DFT results

Zn2GaPN4 in I-4, at 600 K / r2SCAN meta-GGA / size of cubic forces relative to harmonic forces in per cent for classical thermal motion: 18 / % of heat-carrying phonon scattering from 4ph processes: 8 / percentage of lattice thermal conductivity from wave-like tunnelling: 1
D022 VPt3 in I4/mmm, at 600 K / r2SCAN meta-GGA (remark: metallic, and in good metals electrons carry most of the heat; the lattice part leaves out scattering by electrons, so may be too high) / lattice thermal conductivity: 2.9 W/mK / κ_lat without phonon-isotope scattering: 2.9 W/mK / lattice thermal conductivity at a grain size of 100 nm: 2.5 W/mK / thermal diffusivity of the lattice: 1.1 mm²/s / isochoric volumetric heat capacity: 2.78 MJ/(m³ K) / heat-capacity-weighted mean anharmonic linewidth relative to frequency (%): 2.7
Sr2LaGaO5 in Fmmm, conduction electrons / HSE06 with spin–orbit coupling / S (600 K, doping 1e+18 cm⁻³): -704 μV K⁻¹ / S (600 K, doping 1e+19 cm⁻³): -506 μV K⁻¹ / S (600 K, doping 1e+20 cm⁻³): -309 μV K⁻¹ / S (600 K, doping 1e+21 cm⁻³): -117 μV K⁻¹
SmPdAs in P63mc / r2SCAN with spin–orbit coupling (remark: The undoped crystal's own electrons and holes change the coefficient by 10 μV/K or more up to 10²⁰ per cm³ at 300 K, up to 10²⁰ at 600 K and up to 10²¹ at 900 K, and the second set's often at heavier doping and lower temperature too. Those values, of which some even have their sign reversed, hang on the overlap, and on giving electrons and holes the same relaxation time. r2SCAN can close a real gap. In the DFT code and without spin-orbit coupling, HSE06 gives these bands no gap) / intrinsic a-axis conductivity normalised by the relaxation time τ at 300 K: 62 ×10¹⁸ per Ω m s / intrinsic a-axis conductivity normalised by the relaxation time τ at 600 K: 70 ×10¹⁸ per Ω m s / intrinsic a-axis conductivity normalised by the relaxation time τ at 900 K: 83 ×10¹⁸ per Ω m s / σ_c/τ (undoped, 300 K): 23 ×10¹⁸ per Ω m s / σ_c/τ (undoped, 600 K): 28 ×10¹⁸ per Ω m s / σ_c/τ (undoped, 900 K): 34 ×10¹⁸ per Ω m s
BaGe7P12 in R-3, holes / r2SCAN with spin–orbit coupling (remark: The undoped crystal's own electrons and holes change the coefficient by 10 μV/K or more up to 10¹⁸ per cm³ at 900 K, and the second set's often at heavier doping and lower temperature too. Those values hang on the gap, and on giving electrons and holes the same relaxation time. r2SCAN usually makes a gap too narrow. HSE06 gives these bands a gap of 1.62 eV) / largest ratio of power factor to scattering time at 300 K: 11 ×10¹⁰ W/(m K² s) / largest ratio of power factor to scattering time at 600 K: 28 ×10¹⁰ W/(m K² s) / largest ratio of power factor to scattering time at 900 K: 38 ×10¹⁰ W/(m K² s)
Al3O3(PO4) in R3m, electrons / r2SCAN with spin–orbit coupling / largest ratio of power factor to scattering time at 300 K: 2.8 ×10¹⁰ W/(m K² s) / largest ratio of power factor to scattering time at 600 K: 7.7 ×10¹⁰ W/(m K² s) / largest ratio of power factor to scattering time at 900 K: 14 ×10¹⁰ W/(m K² s)
BaCa2BiAs in P4mm, conduction electrons / r2SCAN with spin–orbit coupling / maximum PF/τ at 300 K with a Seebeck coefficient of at least 100 μV/K in magnitude: 4.6 ×10¹⁰ W/(m K² s) / maximum PF/τ at 600 K with a Seebeck coefficient of at least 100 μV/K in magnitude: 23 ×10¹⁰ W/(m K² s)
La2Si3O9 in P63/m / r2SCAN meta-GGA / La RMS displacement per axis at 0 K: 0.036 angstrom / Si RMS displacement per axis at 0 K: 0.042 angstrom / O RMS displacement per axis at 0 K: 0.060 angstrom
Bi2Se2S in Immm / r2SCAN with spin–orbit coupling (remark: The undoped crystal's own electrons and holes change the coefficient by 10 μV/K or more up to 10¹⁹ per cm³ at 300 K, up to 10²⁰ at 600 K and up to 10²⁰ at 900 K, and the second set's often at heavier doping and lower temperature too. Those values, of which some even have their sign reversed, hang on the gap, and on giving electrons and holes the same relaxation time. r2SCAN usually makes a gap too narrow. HSE06 gives these bands a gap of 0.10 eV) / thermoelectric power of the undoped crystal parallel to the a axis at 300 K: -81 μV K⁻¹ / thermoelectric power of the undoped crystal parallel to the a axis at 600 K: -12 μV K⁻¹ / thermoelectric power of the undoped crystal parallel to the a axis at 900 K: 4 μV K⁻¹ / intrinsic Seebeck coefficient along the b axis at 300 K: -5 μV K⁻¹ / intrinsic Seebeck coefficient along the b axis at 600 K: -38 μV K⁻¹ / intrinsic Seebeck coefficient along the b axis at 900 K: -90 μV K⁻¹
ZnCN2 in I-42d, holes / HSE06 with spin–orbit coupling / S (600 K, doping 1e+18 cm⁻³): 783 μV K⁻¹ / S (600 K, doping 1e+19 cm⁻³): 584 μV K⁻¹ / S (600 K, doping 1e+20 cm⁻³): 386 μV K⁻¹ / S (600 K, doping 1e+21 cm⁻³): 191 μV K⁻¹
ScAs3O9 in Cc, holes / HSE06 with spin–orbit coupling (remark: The holes are so heavy that they may hop rather than move in bands, which the calculation assumes) / largest ratio of power factor to scattering time at 300 K: 8.9 ×10¹⁰ W/(m K² s) / largest ratio of power factor to scattering time at 600 K: 8.0 ×10¹⁰ W/(m K² s) / largest ratio of power factor to scattering time at 900 K: 7.2 ×10¹⁰ W/(m K² s)
6H-ZnSe / r2SCAN meta-GGA / lattice vibrational free energy at 50 K: 28 meV/atom / lattice vibrational free energy at 100 K: 23 meV/atom / lattice vibrational free energy at 200 K: 2 meV/atom / lattice vibrational free energy at 298 K: -30 meV/atom / lattice vibrational free energy at 600 K: -172 meV/atom / lattice vibrational free energy at 1000 K: -420 meV/atom
NaBC4O8 in Cmcm, at 300 K / r2SCAN meta-GGA / frequency ω at which the normalized cumulative κ_L reaches 50%: 51 cm-1 / frequency ω at which the normalized cumulative κ_L reaches 90%: 119 cm-1
CrP3O9 in P21/c / r2SCAN+U / nearest-neighbour bond length d(P–O): 1.48 angstrom / nearest-neighbour bond length d(Cr–O): 1.96 angstrom
LiBaAs in P-6m2, at 600 K / r2SCAN+rVV10 / size of cubic forces relative to harmonic forces in per cent for classical thermal motion: 26 / % of heat-carrying phonon scattering from 4ph processes: 23 / percentage of lattice thermal conductivity from wave-like tunnelling: 3
Ca4BiSbO in I4mm / r2SCAN meta-GGA / refractive index n_⊥ for polarisation normal to c: 2.894 / index of refraction for c-polarized light: 2.781